First-principles data

r²SCAN+rVV10 predicts that the (001) surface of CaPbO3 (Pnma) (5.7 Å film) has an electron affinity χ of 4.2 eV.